First-principles data

PtCo₂Cr [P4/mmm, no. 123] by r2SCAN => magnetic moment 0.03 μB per atom
Fr2EuAgF6 [Fm-3m] by r2SCAN => magnetic moment 0.00 μB per atom
Mn₂YbAs₂ [P3̄m1, no. 164] by r2SCAN => magnetic moment 0.00 μB per atom
RhPdGeO₆ [P4₂nm, no. 102] by r2SCAN => magnetic moment 0.11 μB per atom